DFT results

compound, space group, case, functional, remark, distance between the Sc-N neighbours that the load stretches most (at 21% shear strain) [Å], distance between the Sc-N neighbours that the load stretches most (at 24.5% shear strain) [Å], distance between the Sc-N neighbours that the load stretches most (at 28% shear strain) [Å], distance between the Sc-N neighbours that the load stretches most (at 31.5% shear strain) [Å]
ScN, Fm-3m, "in shear on (001) along [110], other stresses relaxed", r2SCAN, past the first instability in r2SCAN, 2.362, 2.410, 2.467, 2.533